DFT results

| crystal | space group | functional | electrons per atom (filled shells, Rb 4p) | band centre from the valence band top (filled shells, Rb 4p) [eV] | electrons per atom (filled shells, Nb 4d) | electrons per atom (filled shells, Br 4p) | band centre from the valence band top (filled shells, Br 4p) [eV] |
|---|---|---|---|---|---|---|---|
| RbNa2NbBr8 | P-1 | r2SCAN+rVV10 | 6.0 | -9.58 | 3.6 | 5.4 | -1.92 |